We ran r²SCAN+SOC on C3H4N4 (P2_1/c) and found that its r2SCAN+SOC band gap is 2.36 eV.
We ran r²SCAN+SOC on Sr3BiP (Pm-3m) and found that its r2SCAN+SOC band gap is 0.06 eV.
When Zn3Si4O10(OH)2 (P-1) is calculated with r²SCAN+SOC, the r2SCAN+SOC band gap is 4.45 eV.
We ran r²SCAN+SOC on Ba6Ge2NH (P2_1/c) and found that its r2SCAN+SOC band gap is 0.71 eV.
When TlSrTeI (R3m) is calculated with r²SCAN+SOC, the r2SCAN+SOC band gap is 2.34 eV.
We ran r²SCAN+SOC on Li2Ba2SbP (P-6m2) and found that its r2SCAN+SOC band gap is 0.95 eV.
We ran r²SCAN+SOC on Y2Pd2O5 (P42/m) and found that its r2SCAN+SOC band gap is 1.55 eV.
We ran r²SCAN+SOC on Sc2(SeO3)3·3H2O (R3c) and found that its r2SCAN+SOC band gap is 5.06 eV.